When P42/nmc tetragonal Hf0.5Zr0.5O2, Y on 6.25% of cation sites, compensating O vacancies on 1.56% of O sites (Hf15Zr15Y2O63 SQS supercell, one configuration, matched to the polar phase's (111) plane at +3% biaxial strain, own lowest-energy orientation) is calculated with r2SCAN+rVV10 (remark: the tetragonal cell is distorted, and is tetragonal only on average), the average Born effective charge of Y is 3.98 e, the average Born effective charge of Hf is 5.18 e, the average Born effective charge of Zr is 5.29 e and the average Born effective charge of O is -2.62 e.